Simulation summary

formula	space group	system	functional	remark	result
rhombohedral Sc₄Zn₃Si (101̄0)	R3̄m, #166	slab thickness = 5.4 Å	PBEsol	-	WF 3.46 eV
monoclinic ScO₂	C2/m, #12	Mg-on-Sc substitution, 1 in every 8 substituted	HSE06	doubtful: a missing or small moment may come from starting with too little spin, or none	computed largest energy gap near the Fermi level 4.734 eV; computed energy gap between occupied and unoccupied states 0.000 eV
tetragonal Rh₂In₂Sn (100)	P4/mbm, #127	slab thickness = 10.6 Å	v2-sregTM	-	mean density of states in a window of roughly ±0.2 eV centred on E_F 0.593 states/eV per atom
Zr2CoNi	P21/m	(010) surface, 6.0 Å film	TASK	-	WF 3.56 eV
cubic YPdAuIn	F4̄3m, #216	-	r2SCAN+SOC	-	mean density of states in a window of roughly ±0.4 eV centred on E_F 0.461 states/eV per atom
Pd2Ag7	P-31m	In substituting for Ag (next to 10 Ag and 2 Pd), 1 in 21	AM05	doubtful	mean density of states in a window of roughly ±0.4 eV centred on E_F 0.390 states/eV per atom
hexagonal Cu₁₀Sn₃	P6₃/m, #176	Cd-on-Sn substitution, 1 in every 6 substituted	SOGGA	doubtful: it includes the strain energy of another functional's geometry	energy of substitution 0.22 eV
monoclinic LuWO₄ (010)	P2/c, #13	slab thickness = 5.5 Å	PBEsol	-	mean density of states in a window of roughly ±0.2 eV centred on E_F 0.861 states/eV per atom
Cs2TlAs	P21/m	-	N12-SX	-	computed largest energy gap near the Fermi level 0.336 eV; computed energy gap between occupied and unoccupied states 0.336 eV
SrMg6Ga2	P4/mmm	neutral Sr vacancy, 36-atom cell	LDA	-	mean density of states in a window of roughly ±0.4 eV centred on E_F 0.439 states/eV per atom
rhombohedral Mg₂SeTe	R3̄m, #166	-	r2SCAN	-	harmonic mean of the directional hole effective masses 0.348 m_0
MgZnGeO4	Imma	-	rigid-ion Morse (force field)	-	volume 10.2 Å³/atom